We ran HSE06 on Zr2TiO6 (#136) and found that its computed direct gap E_g^dir is 4.28 eV. We ran HSE06 on AgIn2AsTe2 (#119) and found that its computed direct gap E_g^dir is 0.47 eV.